Computed values

formula & space group & theory & net magnetic moment μ [μ_B/atom] \\
\hline
strontium chromium carbide (SrCr₂C₂) & I4/mmm & WC & 0.00 \\